freestanding ZrO₂ membrane with (101) faces and 8 cation layers, derived from the polar oIII polymorph (Pca2_1), polar axis ∥ c, 3 O removed and 3 NH put in instead at each surface of a 37 Å² cell; r²SCAN+rVV10 (remark: not checked against measurements; it may have no barrier to the lower form; only metastable); mean cation Bader charge Q_B in cation layer 7 from the positively polarised surface: 2.62 e; mean cation Bader charge Q_B in cation layer 8 from the positively polarised surface: 2.52 e
free-standing (112) slab of tetragonal (P42/nmc) Hf₀.₅Zr₀.₅O₂ with 8 cation layers, indexing cell: 3.6 × 3.6 × 5.2 Å, cation order: alternating Hf/Zr planes, NH₃ coverage: 1 per 37 Å² cell on each face; r²SCAN+rVV10 (remark: not checked against measurements; it may have no barrier to the lower form; sensitive to the arrangement of H; only metastable); average Bader charge on the cations of cation plane 7, counting from the surface of higher vacuum energy: 2.66 e; average Bader charge on the cations of cation plane 8, counting from the surface of higher vacuum energy: 2.63 e